crystal	case	theory	remark	result
hydroxyl-terminated alpha-Al2O3(0001) with 5.1 terminal and 5.1 bridging OH groups per square nanometer	surface O atom (bonded to 3 Al; accepting an H bond from O; 2.4 Å below the adsorbate-free surface's top heavy atom) beside intact adsorbed MeOH, coverage 0.73 per nm²	r²SCAN ΔSCF on r²SCAN+rVV10 geometries	a bond of the surface opens	O 1s BE (vs. E_vac of the adsorbate-free surface, one-point calibration to experiment) 536.41 eV; O 1s binding energy shift relative to the substrate peak -0.11 eV; O 1s CLS in the initial-state approximation, relative to the substrate peak -0.29 eV; core-hole screening contribution to the O 1s BE shift relative to the substrate signal 0.18 eV
monoclinic ZrO2(-111) hydroxylated to 4.5 bridged OH groups/nm²	O atom (bonded to H and O, and to Zr of the surface; donating an H bond to O) of intact adsorbed H2O2, coverage 0.75 per nm²	HSE06 ΔSCF on r²SCAN+rVV10 geometries	its lab check passed, but had no case like this; at best metastable, as a reacted form is lower; a bond of the surface opens; less sure, as electrons probably drifted into a level that the hole pulls down	O 1s BE (vs. E_vac of the adsorbate-free surface, one-point calibration to experiment) 538.09 eV; O 1s binding energy shift relative to the substrate peak 3.45 eV
(0001) face of hexagonal-phase La2O3 after hydroxylation, with OH at an areal density of 10.0 nm⁻²	surface O atom (bonded to H and 2 La, and to Ta of the adsorbate; donating an H bond to O; level with the adsorbate-free surface's top heavy atom) beside the adsorbed product of the step O-H* + Ta(NtBu)(NEt2)3 → O-Ta(NtBu)(NEt2)2* + HNEt2, coverage 0.83 per nm²	PBEsol ΔSCF on r²SCAN+rVV10 geometries	its lab check passed, but had no case like this; one of several forms of this termination; the surface is metastable, as it has a lower form; the product may have lower forms; a little less sure, as it converged slowly	O 1s BE (vs. E_vac of the adsorbate-free surface, one-point calibration to experiment) 534.54 eV
hydroxylated monoclinic HfO2(001), with 7.6 bridging OH per nm²	surface O atom (bonded to H and Hf, and to Zr of the adsorbate; 0.4 Å above the adsorbate-free surface's top heavy atom) beside reacted Zr(NMe2)4 (turned into C8H26N4Zr (with H2 from the slab, on O)), coverage 0.95 per nm²	HSE06 ΔSCF on r²SCAN+rVV10 geometries	its lab check passed, but had no case like this; other products may be lower	O 1s BE (vs. E_vac of the adsorbate-free surface, one-point calibration to experiment) 536.74 eV; O 1s binding energy shift relative to the substrate peak 1.43 eV
Ta2O5 (amorphous, 4.7 surface OH per nm²)	surface O atom (bonded to 2 Ta, and to Al of the adsorbate; 2.2 Å below the adsorbate-free surface's top heavy atom) beside the adsorbed product of the step O-H* + O-AlMeCl* → (O)2AlCl* + CH4 (earlier: AlMe2Cl monomer binds at O-H and loses Me as CH4), coverage 0.79 per nm²	r²SCAN ΔSCF on r²SCAN+rVV10 geometries	its lab check passed, but had no case like this; one small patch, and a learned potential made the glass; the surface is metastable, as it has a lower form; the product may have lower forms	O 1s BE (vs. E_vac of the adsorbate-free surface, one-point calibration to experiment) 535.20 eV; O 1s binding energy shift relative to the substrate peak -0.03 eV; O 1s CLS in the initial-state approximation, relative to the substrate peak -0.47 eV; core-hole screening contribution to the O 1s BE shift relative to the substrate signal 0.44 eV
(0001)-oriented wurtzite-phase ZnO, surface-hydroxylated to 5.6 bridging OH groups/nm²	surface O atom (bonded to 2 H and Zn; donating an H bond to O; 0.6 Å above the adsorbate-free surface's top heavy atom) beside intact adsorbed BCl3, coverage 0.92 per nm²	r²SCAN ΔSCF on r²SCAN+rVV10 geometries	its lab check passed, but had no case like this; the slab has an unscreened polarization field; the slab's own field lowers the top's lines by roughly 0.2 eV against the substrate's; at best metastable, as a reacted form is lower; a bond of the surface opens	O 1s BE (vs. E_vac of the adsorbate-free surface, one-point calibration to experiment) 536.17 eV; O 1s binding energy shift relative to the substrate peak 2.89 eV; O 1s CLS in the initial-state approximation, relative to the substrate peak 1.00 eV
bare Cu2O(111)	surface O atom (bonded to Cu, and to C and Al of the adsorbate; 1.2 Å above the adsorbate-free surface's top heavy atom) beside reacted AlEt3 (split into C4H10Al (on Cu and O) and C2H5O (with O from the slab, with no bond to the surface)), coverage 0.81 per nm²	PBEsol ΔSCF on r²SCAN+rVV10 geometries	its lab check passed, but had no case like this; another termination may be more stable; the surface is metastable, as it has a lower form; other products may be lower	O 1s BE (vs. E_vac of the adsorbate-free surface, one-point calibration to experiment) 537.22 eV; O 1s binding energy shift relative to the substrate peak 1.21 eV
bare W(110)	O atom (in C11H10Co2O5; bonded to C, and to 2 W of the surface) of the adsorbed product of the step CCTBA → CO* + C11H10Co2O5* (CCTBA dissociates at its Co-C bond), coverage 0.88 per nm²	r²SCAN ΔSCF on r²SCAN+rVV10 geometries	its lab check passed, but had no case like this; the product may have lower forms	E_B(O 1s) (E_F = 0, calibrated to one experimental line) 531.40 eV
Ti3AlC(001)/monoclinic HfO2(001)/Ti3AlC(001)	O atom (bonded to 3 Hf at 2.00 to 2.14 Å; 2.7 Å from the defect's centre; 4.3 Å into the monoclinic HfO2(001) from the electrode's outer plane) at Mg on Hf's site (2.9 Å into the monoclinic HfO2(001) from the electrode's outer plane) in a stack	PBEsol ΔSCF on r²SCAN geometries	atoms' shifts narrowly missed their lab check; one small model of the interface; the stack's own moments are left out; the oxide's binding energies are probably too high	O 1s core-electron binding energy (CEBE) from the Fermi level, with one-line calibration to experiment 531.38 eV
hydroxylated α-cristobalite SiO2(101) (single silanols, 4.9 OH/nm²)	O atom (in C3H8O3V; bonded to V; accepting an H bond from O) of the adsorbed product of the step O-VO(OiPr)2* + H2O → O-VO(OH)(OiPr)* + iPrOH (earlier: VO(OiPr)3 binds at O-H and loses OiPr as iPrOH), coverage 0.61 per nm²	r²SCAN ΔSCF on r²SCAN+rVV10 geometries	its lab check passed, but had no case like this; the product may have lower forms	O 1s BE (vs. E_vac of the adsorbate-free surface, one-point calibration to experiment) 536.94 eV; O 1s binding energy shift relative to the substrate peak -1.04 eV; O 1s CLS in the initial-state approximation, relative to the substrate peak 0.31 eV; core-hole screening contribution to the O 1s BE shift relative to the substrate signal -1.35 eV